Computed values

We ran r2SCAN ΔSCF on r2SCAN+rVV10 geometries on a surface O atom (bonded to Zn and Ga, and to Si of the adsorbate; 0.5 Å below the adsorbate-free surface's top heavy atom) beside intact adsorbed Si(OEt)4 on InGaZnO4 (amorphous, 6.9 surface OH per nm²) (adsorbed at a surface density of 0.86 × 10¹⁴ per cm²) (remark: its lab check passed, but had no case like this; one small patch, and a learned potential made the glass; the surface is metastable, as it has a lower form; partly dissociated, with a bond stretched by over 18%; a bond of the surface opens) and found that its O 1s BE (vs. E_vac of the adsorbate-free surface, one-point calibration to experiment) is 535.68 eV, its O 1s binding energy shift relative to the substrate peak is 1.13 eV, its O 1s BE shift from the substrate line (initial-state part only) is 0.29 eV and its final-state term of ΔE_B(O 1s) relative to the substrate peak is 0.84 eV.
We ran r2SCAN ΔSCF on r2SCAN+rVV10 geometries on a surface O atom (bonded to 2 Hf, and to B of the adsorbate; level with the adsorbate-free surface's top heavy atom) beside intact adsorbed BCl3 on clean (-111)-oriented monoclinic HfO2 surface (adsorbed at a surface density of 0.76 × 10¹⁴ per cm²) (remark: its lab check passed, but had no case like this) and found that its O 1s BE (vs. E_vac of the adsorbate-free surface, one-point calibration to experiment) is 536.31 eV, its O 1s binding energy shift relative to the substrate peak is 0.82 eV, its O 1s BE shift from the substrate line (initial-state part only) is 0.04 eV and its final-state term of ΔE_B(O 1s) relative to the substrate peak is 0.78 eV.
When a surface O atom (bonded to 5 Al; 2.2 Å below the adsorbate-free surface's top heavy atom; one of 2 alike) beside reacted SiF2 (split into Si (on O) and 2 × F (on Al)) on bare α-Al2O3 (0001) substrate (adsorbed at a surface density of 0.73 × 10¹⁴ per cm²) is calculated with HSE06 ΔSCF on r2SCAN+rVV10 geometries (remark: its lab check passed, but had no case like this; other products may be lower), the O 1s BE (vs. E_vac of the adsorbate-free surface, one-point calibration to experiment) is 535.61 eV and the O 1s binding energy shift relative to the substrate peak is 0.37 eV.
When an O atom (in a molecule with no bond to the surface; bonded to C and Hf) of intact adsorbed Hf(MeCp)2Me(OMe) on CH3-functionalized a-SiO2 with 4.1 Si-CH3 sites per nm² (adsorbed at a surface density of 0.69 × 10¹⁴ per cm²) is calculated with r2SCAN ΔSCF on r2SCAN+rVV10 geometries (remark: its lab check passed, but had no case like this; one small patch, and a learned potential made the glass), the O 1s BE (vs. E_vac of the adsorbate-free surface, one-point calibration to experiment) is 535.65 eV, the O 1s binding energy shift relative to the substrate peak is -1.68 eV, the O 1s BE shift from the substrate line (initial-state part only) is -1.14 eV and the final-state term of ΔE_B(O 1s) relative to the substrate peak is -0.54 eV.